Computed values

Pt at the Σ9 symmetric tilt boundary with GB plane (114) and tilt axis [1-10] in bcc Mo, solute swapped for a Mo atom 2.1 Å from the plane of the boundary, one per 0.84 nm² of boundary area by DFT (r2SCAN) (remark: this method missed its lab check) → segregation energy from a substitutional site in bulk Mo (negative if bound) -0.77 eV